{"compound": "zinc selenide (ZnSe)", "space_group": "R3m, No. 160", "system": "(11-20) face, 9.9 Å film", "experiment": "ZnSe (F-43m): surface energy 0.6 J/m² ((110) face, fracture energy, fracture experiments)", "method": "mBEEF", "remark": "doubtful: it includes the strain energy of another functional's geometry", "specific surface energy [J/m^2]": 0.32}